Calculated properties

At the PBEsol level, the band of the O-H stretch of weakly hydrogen-bonded OH bonded to Si (the higher in wavenumber of 2 such; 2 modes per cell) at the reacting site before the step O-H* + InMe3 → O-InMe2* + CH4 on (101) surface of α-cristobalite SiO2 with 4.9 Q³ silanols/nm² (supercell cross-section 1.6 nm²) (remark: such values missed their lab check in r2SCAN+rVV10) shows an ω_harm (intensity-weighted mean) of 3588 cm^-1. According to RPBE, O2 Ti1 in I4_1/amd (anatase structure, shear on the (011) plane along [100], all other stress components relaxed) (remark: past the peak, where the crystal may have given way) has a true (Cauchy) shear stress when sheared by 17.5% of 8.03 GPa. At the PBEsol on HSE06 geometries level, a fluorine-for-oxygen substitution complexed with a fluorine-for-oxygen substitution in Hf1 O2 in Pca2_1 (charge +1, spin 1/2, on the O site with 3 Hf at a mean 2.10 Å and the O site with 3 Hf at a mean 2.10 Å, about C1 symmetry, nucleus: F with 3 Hf at 2.14 to 2.31 Å, part of the defect, 2.31 Å from the atom with the most spin) (remark: this charge is never the stable one; the electron may be partly the host's own) shows a Voronoi spin population of the atom of 0.064 electrons. At the r²SCAN level, an O atom (bonded to 1 In and 3 Zn; 2.95 Å from the defect) at an O vacancy (charge +2; the missing O was bonded to 2 In and 1 Zn; nearest metals In at 2.4 Å, In at 2.4 Å, Zn at 2.7 Å, Zn at 3.0 Å and Zn at 3.4 Å) in amorphous InZnO_x (In/Zn = 1/3) (remark: not checked against measurements; a learned potential made the glass; without the cell's charged background, about 0.2 eV higher per unit of positive charge; with the core hole its sign may differ) shows an initial-state O 1s core-level shift (CLS) from the mean O binding energy in the defect-free film of 0.48 eV and an initial-state oxygen 1s core-electron binding energy minus that of the same atom without the defect of 0.25 eV. According to ωB97M-V/SMD//B3LYP-D4 with no outer waters, the aqueous conversion of [CdBr(H2O)5]⁺ (distorted octahedral, singlet) to [CdBr(H2O)4]⁺ (trigonal bipyramidal, singlet) (atom balance closed with H2O(liq)) (remark: not checked against measurements) has a Gibbs energy change under standard-state conditions at 25 °C of 4.3 kJ mol⁻¹. According to LAK on r²SCAN geometries, bulk BP (F-43m) in which 1.56% of the phosphorus sites are occupied by tellurium (impurity density 6.7×10²⁰ cm⁻³) (neutral dopants in a periodic supercell, undoped r2SCAN lattice parameters, without SOC) (remark: the same calculation in HSE06 missed its lab check) has a rigid-band electron optical effective mass of the undoped host at equal carrier density of 0.378 m_0 and an unscreened ħω_p (undoped host, rigid bands, same electron concentration) of 1.56 eV. According to binary-encounter-Bethe (BEB) theory on G0W0 levels//ωB97X-D3(BJ), gaseous GeMe3(NMe2) (name: (dimethylamino)trimethylgermane) (remark: this method missed its lab check) has a maximum total electron ionization cross section σ_max of 22.2 Å². According to LC-ωPBE-D3(BJ)/SMD//B3LYP-D4, the wet-etch step in which aqueous HF2⁻ breaks the Si-O bond of the SiO2 cluster model Si(OSiH3)(OH)2-OSiH3 (1 additional explicit water molecule(s), etchant 1 mol/L, associative pathway) (remark: this method missed its lab check; with so few waters the separated reactants lie too high, so the etchant seems too reactive) has a G(reactant complex) − G(separated reactants) at 25 °C of 11.9 kJ mol⁻¹, a G(TS1) − G(separated reactants) for Si–F formation at 25 °C of 48.3 kJ mol⁻¹, a ΔG(INT) vs. separated reactants (adduct, 25 °C) of 35.7 kJ mol⁻¹, a Gibbs free energy of TS2 (Si–O bond cleavage with H transfer) relative to the separated reactants at 25 °C of 43.5 kJ mol⁻¹ and a relative free energy of the product complex (PC) at 25 °C, with the sum of the isolated reactants set to zero of 19.6 kJ mol⁻¹. At the r²SCAN level, an O atom (bonded to 1 In and 2 Ga; 3.57 Å from the defect) at an O vacancy with one H 2.4 Å away (charge -1; as H on metal; the missing O was bonded to 1 In, 1 Ga and 2 Zn; the metals nearest to the vacant site are Zn at 1.5 Å, Zn at 1.6 Å, In at 2.0 Å, Ga at 3.0 Å and Ga at 3.6 Å) in a-In–Ga–Zn–O with cation ratio In:Ga:Zn = 1:1:2 (remark: such values missed their lab check; a learned potential made the glass; it may ionize in a larger cell; metals trap two of the electrons, and in HSE06 such forms are almost never as stable as charge +1; includes a lasting rearrangement of the glass) shows an electric quadrupole coupling constant C_Q of the O-17 nucleus of 4.08 MHz and a η_Q of 0.84. According to r²SCAN-D4//ωB97X-D3(BJ), the gas-phase dissociative electron attachment e⁻ + MgCp(vinyl) → MgCp + C2H3⁻ (remark: not checked against measurements) has an E_th (thermochemical, 0 K) of 2.34 eV. At the r²SCAN level, an O atom (bonded to 1 In and 2 Ga; 2.37 Å from the defect) at interstitial H (charge -1; as H on metal; nearest metals Ga at 1.5 Å, Ga at 2.5 Å, Ga at 2.7 Å, In at 2.9 Å and In at 3.2 Å) in amorphous In-Ga-Zn oxide (In:Ga:Zn = 2:3:1) (remark: such values missed their lab check; a learned potential made the glass; usually not the lowest form at this charge) shows an electric quadrupole coupling constant C_Q of the O-17 nucleus of 4.52 MHz and a η_Q of 0.62. According to transition-state theory with Eckart tunneling on PBE0-D3(BJ)//ωB97X-D3(BJ), the gas-phase reaction SnClF3 + HF → SnF4 + HCl (remark: the same calculation in ωB97M-V missed its lab check on rates) has a decadic logarithm of the reaction rate constant in cm³ per molecule per second at 100 °C in the high-pressure limit of -19.7, a decadic logarithm of the reaction rate constant in cm³ per molecule per second at 200 °C in the high-pressure limit of -18.4, a decadic logarithm of the reaction rate constant in cm³ per molecule per second at 300 °C in the high-pressure limit of -17.4 and a decadic logarithm of the reaction rate constant in cm³ per molecule per second at 400 °C in the high-pressure limit of -16.7.